r2SCAN+rVV10 predicts that the reaction P-O + NH3 → P-NH2 + H-O of one molecule with one P-O bond in phosphosilicate glass with one P to eight Si (modelled as Si32P4O74) (at one 1.59 Å bond picked for a low transition state, with the attacked P bonded to 4 O, and the leaving O to 2 P at an angle of 132° to the bond, in the product) (remark: the glass is a bond-switching model) has a q_Bader(attacked P) of 3.71 e, a q_Bader(leaving O) of -1.45 e, an AIM charge on the nitrogen atom from the reactant molecule of -1.59 e and a transferred-H Bader charge of 0.67 e.

r2SCAN+rVV10 gives the reaction P-O + H2O → P-OH + H-O of one molecule with one P-O bond in BPSG with an atomic ratio B:P:Si = 3:2:14 (modeled as Si28B6P4O75) (at one 1.58 Å bond picked for a low product, with the attacked P bonded to 4 O, and the leaving O to 1 P and 1 Si at an angle of 122° to the bond, at the transition state) (remark: the glass is a bond-switching model; other bonds change too) a q_Bader(attacked P) of 3.71 e, a q_Bader(leaving O) of -1.48 e, an AIM charge on the oxygen atom from the reactant molecule of -1.35 e and a transferred-H Bader charge of 0.66 e.